Calculated properties

crystal & space group & system & method & computed energy band gap [eV] \\
\hline
KAgHgS2 & C2/m & +3% biaxial strain in the (010) plane, other dimensions held & DFT-HSE06 & 1.18 \\